DFT results

Ga at the Σ11 (113)[1-10] symmetric tilt grain boundary of fcc Al (area per solute atom of 0.93 nm²) was studied in DFT-r2SCAN (remark: this method missed its lab check), where its minimum segregation energy over all sites, relative to a substitutional site in bulk Al (negative if bound) equals -0.14 eV.